DFT results

| formula | symmetry | theory | remark | mixing enthalpy with respect to P-62m Hf3Pd2Al3 and P-62m Nb3Pd2Al3 [meV/atom] |
|---|---|---|---|---|
| HfNb5Pd4Al6 | Amm2 | mBEEF | doubtful: it includes the strain energy of another functional's geometry | 2.102 |